DFT results

A random mixed crystal of CdSi(As$_{0.107}$P$_{0.893}$)$_{2}$ in I$\bar{4}$2d was studied in DFT-HSE06, where its band gap from the valence band maximum to the conduction band edge near k = (0.13, 0, 1) equals 2.31 eV.
A random mixed crystal of Sc$_{3.875}$As$_{0.125}$C$_{3}$ in I$\bar{4}$3d was studied in DFT-HSE06, where its band gap from the valence band maximum to the conduction band edge near k = (0.44, 0.02, 0) equals 1.31 eV, its band gap from the valence band maximum to the conduction band edge near k = (0.31, 0.14, 0) equals 1.32 eV, its band gap from the valence band maximum to the conduction band edge near k = (0.92, 0.08, 0.08) equals 1.38 eV and its band gap from the valence band maximum to the conduction band edge near k = (0.74, 0.26, 0.26) equals 1.42 eV.
A random alloy of Zn0.875Mg0.125GeAs2 in I-42d was studied in DFT-HSE06, where its energy gap to the conduction band edge at the zone-boundary point k = (0.5, 0.5, 0) equals 1.37 eV.
A random alloy of In0.25Ga0.75Se in P-6m2 was studied in DFT-HSE06, where its bandgap E$_{g}$ (VBM → CB at L) equals 1.96 eV.
A random mixed crystal of SrMo$_{0.5}$Cr$_{0.5}$O$_{4}$ in I4$_{1}$/a was studied in DFT-HSE06, where its band gap from the valence band maximum to the conduction band edge near k = (0.35, 0.54, 0) equals 4.35 eV.
A random alloy of WS0.75Se1.25 in P63/mmc was studied in DFT-HSE06, where its E$_{c}$(K) − E$_{VBM}$ equals 1.73 eV.
Within DFT-HSE06, a random mixed crystal of Cu$_{2}$ZnSn$_{0.625}$Ge$_{0.375}$S$_{4}$ in I$\bar{4}$ is found to have an energy gap to the conduction band edge at the zone-boundary point k = (0.5, 0.5, 0) of 1.82 eV.
Within DFT-HSE06, a random mixed crystal of Ti$_{0.1}$Zr$_{0.9}$S$_{3}$ in P2$_{1}$/m is found to have an E$_{g}$ to the CB edge at Γ of 1.97 eV and an energy gap to the conduction band edge at the zone-boundary point k = (0.5, 0, 0) of 2.33 eV.
Within DFT-HSE06, a random mixed crystal of (Sc$_{0.75}$In$_{0.25}$)$_{2}$Si$_{2}$O$_{7}$ in C2/m is found to have an energy gap to the conduction band edge at the zone-boundary point k = (0, 1, 0) of 6.49 eV.
A random alloy of Te0.933S0.067 in P3121 was studied in DFT-HSE06, where its gap from the valence band maximum to the conduction band edge at A equals 0.96 eV and its band gap from the valence band maximum to the conduction band edge near k = (0.04, 0.22, 0.25) equals 1.05 eV.
A random mixed crystal of RuSiGe (62.5% Ge) in P2$_{1}$3 was studied in DFT-HSE06, where its band gap from the valence band maximum to the conduction band edge near k = (0.3, 0.22, 0) equals 0.66 eV and its band gap from the valence band maximum to the conduction band edge near k = (0.33, 0.1, 0) equals 0.66 eV.
A random mixed crystal of (As$_{0.2335}$Sb$_{0.7665}$)$_{2}$Te$_{3}$ in R$\bar{3}$m was studied in DFT-HSE06, where its band gap from the valence band maximum to the conduction band edge near k = (0, 0.13, 1.23) equals 0.65 eV, its energy gap to the conduction band edge at the zone-boundary point k = (0.5, 0, 0.5) equals 0.66 eV, its band gap from the valence band maximum to the conduction band edge near k = (0.13, 0.13, 0) equals 0.67 eV, its band gap from the valence band maximum to the conduction band edge near k = (0.07, 0.07, 0) equals 0.70 eV, its band gap from the valence band maximum to the conduction band edge near k = (0.23, 0, 0.8) equals 0.80 eV and its energy gap to the conduction band edge at the zone-boundary point k = (0, 0.5, 1) equals 0.84 eV.